- O(2×1)/Mo(110) with threefold-hollow adsorption at θ_O = 0.5, surface Mo atom (bonded to 2 O and 10 Mo, and to S of the adsorbate; 1.0 Å below the adsorbate-free surface's top heavy atom) beside intact adsorbed HexSH, coverage 0.89 per nm²: r2SCAN on r2SCAN+rVV10 geometries (remark: at best metastable, as a reacted form is lower) Bader charge of Mo (ground state) 0.70 e, Bader charge of Mo (with the core hole, counting its charge) 0.23 e